First-principles data

With rev-vdW-DF2//r2SCAN+rVV10, we obtain for hexafluorobutadiene adsorbed on aminated monoclinic HfO2(001), with 3.8 bridging NH2 and 3.8 bridging OH per nm² (coverage 0.95 per nm², reacted: split into C4F5 (on O) and F (on Hf), 1 C-F bond opened) (remark: not checked against measurements; the surface is metastable, as it has a lower form; other products may be lower) a reactive chemisorption energy, gas-phase reference (negative = exothermic) of -1.88 eV.

Calculations on SiHCl3 adsorbed on GaN(0001) with OH on 3/4 of the top Ga atoms and H2O on the remaining 1/4 (coverage 0.95 per nm², reacted: split into SiOH2Cl2 (with OH from the surface, unbound) and Cl (on Ga), 1 Si-Cl bond opened) with HSE06-D3//r2SCAN+rVV10 (remark: not checked against measurements; the slab has an unscreened polarization field; the surface is metastable, as it has a lower form; other products may be lower) yield a reactive chemisorption energy, gas-phase reference (negative = exothermic) of -1.60 eV.

Calculations on HBr on fluorinated cubic bixbyite In2O3(111) at 10.1 F nm⁻² (coverage 0.56 per nm², reacted: split into Br (on In) and H (on F), 1 Br-H bond opened) with RPBE-D3//r2SCAN+rVV10 (remark: not checked against measurements; one of several forms of this termination; other products may be lower) yield a reactive chemisorption energy, gas-phase reference (negative = exothermic) of -1.43 eV.

Calculations on NF3 on the bare (10-10) surface of wurtzite ZnO (coverage 0.75 per nm², reacted: split into NF (on O) and 2 × F (on Zn), 2 F-N bonds opened) with RPBE-D3//r2SCAN+rVV10 (remark: not checked against measurements; other products may be lower) yield a reactive chemisorption energy, gas-phase reference (negative = exothermic) of -2.77 eV.

Calculations on SiMe3Cl adsorbed on fluorinated monoclinic ZrO2(001), with 7.5 bridging F per nm² (coverage 0.93 per nm², reacted: split into SiC3H9 (on O) and Cl (on Zr), 1 Si-Cl bond opened) with RPBE-D3//r2SCAN+rVV10 (remark: not checked against measurements; other products may be lower) yield a reactive chemisorption energy, gas-phase reference (negative = exothermic) of -0.85 eV.

Calculations on O3 adsorbed on GaAs(100)-(2×2), ending in As dimers with one H each (coverage 0.78 per nm², reacted: split into O2 (on As and Ga) and O (on As and Ga), 1 O-O bond opened) with RPBE-D3//r2SCAN+rVV10 (remark: not checked against measurements; other products may be lower) yield a reactive chemisorption energy, gas-phase reference (negative = exothermic) of -3.69 eV.